Calculated properties

* adsorbate-free Ru (0001) facet, surface Ru atom (bonded to 9 Ru, and to Ta of the adsorbate; 0.1 Å below the adsorbate-free surface's top heavy atom) beside intact adsorbed TaCl5, coverage 0.99 × 10¹⁴ cm⁻²: r2SCAN ΔSCF on r2SCAN+rVV10 geometries (remark: its lab check passed, but had no case like this) E$_B$(Ru 3d5/2) (E$_F$ = 0, calibrated to one experimental line) 279.61 eV, Ru 3d5/2 BE shift from the substrate signal -0.39 eV, Ru 3d5/2 CLS in the initial-state approximation, relative to the substrate peak -0.43 eV, final-state (screening) contribution to the Ru 3d5/2 binding energy shift from the substrate line 0.04 eV